Formula	Symmetry	Case	Functional	Remark	Computed E_gap [eV]	lab value
rhombohedral Cs5CuSb2	R-3m	(10-10) surface, 9.2 Å thick film	HSEsol	doubtful: the gap is so narrow that the bands may be crossed or inverted	0.07	-
Cd2ZnSeTe2	I-4m2	(100) surface, 8.8 Å film	HSE06 hybrid DFT	-	2.14	-
tetragonal AlGaPt6	P4/mmm	-	mBEEF	-	0.00	-
monoclinic Ba2Hf3O8	C2/m	(110) surface, 17.1 Å thick film	HSE06 hybrid DFT	-	4.83	-
rhombohedral BaRh2Zn	R-3m	-	HSE06 hybrid DFT	-	0.00	-
AgAlSTe	Cc	-	rMS-RPBEl	-	1.68	-
Al	Fm-3m	(001) surface, 10.0 Å film	DFT-LDA	-	0.00	bulk Al (Fm-3m): band gap = 0 eV (a metal, no gap)
rhombohedral As4Rh4Se3Te	R3	-	AM05	-	0.66	-